First-principles data

crystal & space group & theory & average Bader volume of Au [Å^3] & average Bader volume of Sn [Å^3] & average Bader volume of Bi [Å^3] \\
\hline
orthorhombic Au$_3$Sn$_2$Bi$_3$ & Cmcm & r2SCAN+rVV10 & 24.8 & 22.1 & 27.1 \\